Q: What does r²SCAN give for monoclinic Pt3Ga2Ge (No. 11)?
A: The calculated band gap with spin-orbit coupling is 0.00 eV.

Task: estimate the r²SCAN result for orthorhombic ZrIrGa4 (No. 63).
Answer: calculated band gap with spin-orbit coupling 0.00 eV

Task: estimate the HSE06 result for tetragonal CsLiTe2 (No. 122).
Answer: calculated band gap with spin-orbit coupling 0.00 eV

Task: estimate the r²SCAN result for orthorhombic Ca2Pt6GeAs (No. 59).
Answer: calculated band gap with spin-orbit coupling 0.00 eV

Task: estimate the r²SCAN result for orthorhombic SrPtCd (No. 62).
Answer: calculated band gap with spin-orbit coupling 0.00 eV

Task: estimate the r2SCAN+rVV10 result for rhombohedral Cr3RhTe8 (No. 166).
Answer: calculated band gap with spin-orbit coupling 0.00 eV

Q: What does r²SCAN give for orthorhombic Sc2Sn (No. 63)?
A: The calculated band gap with spin-orbit coupling is 0.00 eV.

Q: What does HSE06 give for monoclinic Sn6P2TeSe3 (No. 12)?
A: The calculated band gap with spin-orbit coupling is 0.00 eV.